Simulation summary

[LAK + Boltzmann transport with a constant mean free path] YNiGe2 in #63, relaxed using the r2SCAN functional, a the shortest axis and b the longest (remark: not checked against measurements): relative resistivity change in a transverse magnetic field (orbital effect, averaged over three axes, B times mean free path of 100 T nm) = 2.2 %, relative resistivity change in a transverse magnetic field (orbital effect, averaged over three axes, B times mean free path of 1000 T nm) = 47 %, longitudinal Lorentz-force magnetoresistance Δρ/ρ0 (three-axis mean, B × mean free path = 100 T nm) = 0.93 %, longitudinal Lorentz-force magnetoresistance Δρ/ρ0 (three-axis mean, B × mean free path = 1000 T nm) = 17 %
[LAK + Boltzmann transport with a constant mean free path] Rb2SbBr6 in #225, after r2SCAN structural relaxation (remark: not checked against measurements; without dispersion, so weakly bound layers or chains may lie too far apart): relative resistivity change in a transverse magnetic field (orbital effect, averaged over three axes, B times mean free path of 100 T nm) = 0.23 %, relative resistivity change in a transverse magnetic field (orbital effect, averaged over three axes, B times mean free path of 1000 T nm) = 15 %, longitudinal Lorentz-force magnetoresistance Δρ/ρ0 (three-axis mean, B × mean free path = 100 T nm) = 0.41 %, longitudinal Lorentz-force magnetoresistance Δρ/ρ0 (three-axis mean, B × mean free path = 1000 T nm) = 19 %
[LAK + Boltzmann transport with a constant mean free path] LiIrSn4 in #140, after r2SCAN structural relaxation (remark: not checked against measurements): relative resistivity change in a transverse magnetic field (orbital effect, averaged over three axes, B times mean free path of 100 T nm) = 6.1 %, relative resistivity change in a transverse magnetic field (orbital effect, averaged over three axes, B times mean free path of 1000 T nm) = 180 %, longitudinal Lorentz-force magnetoresistance Δρ/ρ0 (three-axis mean, B × mean free path = 100 T nm) = 2.9 %, longitudinal Lorentz-force magnetoresistance Δρ/ρ0 (three-axis mean, B × mean free path = 1000 T nm) = 33 %
[LAK + Boltzmann transport with a constant mean free path] Sr3In4Pb in Cmcm, r2SCAN structure, axes a < b < c (remark: not checked against measurements): relative resistivity change in a transverse magnetic field (orbital effect, averaged over three axes, B times mean free path of 100 T nm) = 3.8 %, relative resistivity change in a transverse magnetic field (orbital effect, averaged over three axes, B times mean free path of 1000 T nm) = 110 %, longitudinal Lorentz-force magnetoresistance Δρ/ρ0 (three-axis mean, B × mean free path = 100 T nm) = 1.1 %, longitudinal Lorentz-force magnetoresistance Δρ/ρ0 (three-axis mean, B × mean free path = 1000 T nm) = 12 %
[r2SCAN with spin–orbit coupling + Boltzmann transport with a constant mean free path] LaPtAl in #62, after r2SCAN structural relaxation, unit cell with b < a < c (remark: not checked against measurements): relative resistivity change in a transverse magnetic field (orbital effect, averaged over three axes, B times mean free path of 100 T nm) = 4.0 %, relative resistivity change in a transverse magnetic field (orbital effect, averaged over three axes, B times mean free path of 1000 T nm) = 92 %, longitudinal Lorentz-force magnetoresistance Δρ/ρ0 (three-axis mean, B × mean free path = 100 T nm) = 1.6 %, longitudinal Lorentz-force magnetoresistance Δρ/ρ0 (three-axis mean, B × mean free path = 1000 T nm) = 25 %
[r2SCAN + Boltzmann transport with a constant mean free path] BaPtSi3 in I4mm, r2SCAN structure (remark: not checked against measurements): relative resistivity change in a transverse magnetic field (orbital effect, averaged over three axes, B times mean free path of 100 T nm) = 1.3 %, relative resistivity change in a transverse magnetic field (orbital effect, averaged over three axes, B times mean free path of 1000 T nm) = 34 %, longitudinal Lorentz-force magnetoresistance Δρ/ρ0 (three-axis mean, B × mean free path = 100 T nm) = 0.58 %, longitudinal Lorentz-force magnetoresistance Δρ/ρ0 (three-axis mean, B × mean free path = 1000 T nm) = 14 %
[r2SCAN + Boltzmann transport with a constant mean free path] La7Pt3 in #186, after r2SCAN structural relaxation (remark: not checked against measurements): relative resistivity change in a transverse magnetic field (orbital effect, averaged over three axes, B times mean free path of 100 T nm) = 5.5 %, relative resistivity change in a transverse magnetic field (orbital effect, averaged over three axes, B times mean free path of 1000 T nm) = 130 %, longitudinal Lorentz-force magnetoresistance Δρ/ρ0 (three-axis mean, B × mean free path = 100 T nm) = 2.5 %, longitudinal Lorentz-force magnetoresistance Δρ/ρ0 (three-axis mean, B × mean free path = 1000 T nm) = 36 %
[HSE06 + Boltzmann transport with a constant mean free path] Y3Rh3Ga8 in #71, crystal structure from r²SCAN, cell edges a, b, c in order of increasing length (remark: not checked against measurements): relative resistivity change in a transverse magnetic field (orbital effect, averaged over three axes, B times mean free path of 100 T nm) = 4.1 %, relative resistivity change in a transverse magnetic field (orbital effect, averaged over three axes, B times mean free path of 1000 T nm) = 93 %, longitudinal Lorentz-force magnetoresistance Δρ/ρ0 (three-axis mean, B × mean free path = 100 T nm) = 2.0 %, longitudinal Lorentz-force magnetoresistance Δρ/ρ0 (three-axis mean, B × mean free path = 1000 T nm) = 28 %
[r2SCAN with spin–orbit coupling + Boltzmann transport with a constant mean free path] Mg2Ga5 in #139, after r2SCAN structural relaxation (remark: not checked against measurements): relative resistivity change in a transverse magnetic field (orbital effect, averaged over three axes, B times mean free path of 100 T nm) = 3.2 %, relative resistivity change in a transverse magnetic field (orbital effect, averaged over three axes, B times mean free path of 1000 T nm) = 67 %, longitudinal Lorentz-force magnetoresistance Δρ/ρ0 (three-axis mean, B × mean free path = 100 T nm) = 1.4 %, longitudinal Lorentz-force magnetoresistance Δρ/ρ0 (three-axis mean, B × mean free path = 1000 T nm) = 22 %
[PBEsol + Boltzmann transport with a constant mean free path] CaPtCd in #62, after r2SCAN structural relaxation, unit cell with b < a < c (remark: not checked against measurements): relative resistivity change in a transverse magnetic field (orbital effect, averaged over three axes, B times mean free path of 100 T nm) = 2.9 %, relative resistivity change in a transverse magnetic field (orbital effect, averaged over three axes, B times mean free path of 1000 T nm) = 53 %, longitudinal Lorentz-force magnetoresistance Δρ/ρ0 (three-axis mean, B × mean free path = 100 T nm) = 1.4 %, longitudinal Lorentz-force magnetoresistance Δρ/ρ0 (three-axis mean, B × mean free path = 1000 T nm) = 20 %
[r2SCAN + Boltzmann transport with a constant mean free path] Na2HgPb in #63, r²SCAN geometry, cell setting with c < b < a (remark: not checked against measurements): relative resistivity change in a transverse magnetic field (orbital effect, averaged over three axes, B times mean free path of 100 T nm) = 6.4 %, relative resistivity change in a transverse magnetic field (orbital effect, averaged over three axes, B times mean free path of 1000 T nm) = 160 %, longitudinal Lorentz-force magnetoresistance Δρ/ρ0 (three-axis mean, B × mean free path = 100 T nm) = 2.5 %, longitudinal Lorentz-force magnetoresistance Δρ/ρ0 (three-axis mean, B × mean free path = 1000 T nm) = 32 %
[LAK + Boltzmann transport with a constant mean free path] Li5Tl2 in #166, after r2SCAN structural relaxation (remark: not checked against measurements): relative resistivity change in a transverse magnetic field (orbital effect, averaged over three axes, B times mean free path of 100 T nm) = 1.3 %, relative resistivity change in a transverse magnetic field (orbital effect, averaged over three axes, B times mean free path of 1000 T nm) = 39 %, longitudinal Lorentz-force magnetoresistance Δρ/ρ0 (three-axis mean, B × mean free path = 100 T nm) = 0.52 %, longitudinal Lorentz-force magnetoresistance Δρ/ρ0 (three-axis mean, B × mean free path = 1000 T nm) = 16 %
[LAK + Boltzmann transport with a constant mean free path] Ca2N in #166, after r2SCAN structural relaxation (remark: not checked against measurements; without dispersion, so weakly bound layers or chains may lie too far apart): relative resistivity change in a transverse magnetic field (orbital effect, averaged over three axes, B times mean free path of 100 T nm) = 0.16 %, relative resistivity change in a transverse magnetic field (orbital effect, averaged over three axes, B times mean free path of 1000 T nm) = 13 %, longitudinal Lorentz-force magnetoresistance Δρ/ρ0 (three-axis mean, B × mean free path = 100 T nm) = 0.089 %, longitudinal Lorentz-force magnetoresistance Δρ/ρ0 (three-axis mean, B × mean free path = 1000 T nm) = 6.9 %
[r2SCAN with spin–orbit coupling + Boltzmann transport with a constant mean free path] V2IrB2 in #58, relaxed using the r2SCAN functional, c the shortest axis and b the longest (remark: not checked against measurements): relative resistivity change in a transverse magnetic field (orbital effect, averaged over three axes, B times mean free path of 100 T nm) = 2.9 %, relative resistivity change in a transverse magnetic field (orbital effect, averaged over three axes, B times mean free path of 1000 T nm) = 66 %, longitudinal Lorentz-force magnetoresistance Δρ/ρ0 (three-axis mean, B × mean free path = 100 T nm) = 0.67 %, longitudinal Lorentz-force magnetoresistance Δρ/ρ0 (three-axis mean, B × mean free path = 1000 T nm) = 13 %
[LAK + Boltzmann transport with a constant mean free path] TiAl3-type TaGa3, after r2SCAN structural relaxation (remark: not checked against measurements): relative resistivity change in a transverse magnetic field (orbital effect, averaged over three axes, B times mean free path of 100 T nm) = 3.4 %, relative resistivity change in a transverse magnetic field (orbital effect, averaged over three axes, B times mean free path of 1000 T nm) = 90 %, longitudinal Lorentz-force magnetoresistance Δρ/ρ0 (three-axis mean, B × mean free path = 100 T nm) = 0.91 %, longitudinal Lorentz-force magnetoresistance Δρ/ρ0 (three-axis mean, B × mean free path = 1000 T nm) = 9.5 %
[PBEsol + Boltzmann transport with a constant mean free path] NaPd3H2 in #65, relaxed using the r2SCAN functional, c the shortest axis and b the longest (remark: not checked against measurements): relative resistivity change in a transverse magnetic field (orbital effect, averaged over three axes, B times mean free path of 100 T nm) = 0.72 %, relative resistivity change in a transverse magnetic field (orbital effect, averaged over three axes, B times mean free path of 1000 T nm) = 24 %, longitudinal Lorentz-force magnetoresistance Δρ/ρ0 (three-axis mean, B × mean free path = 100 T nm) = 0.41 %, longitudinal Lorentz-force magnetoresistance Δρ/ρ0 (three-axis mean, B × mean free path = 1000 T nm) = 10 %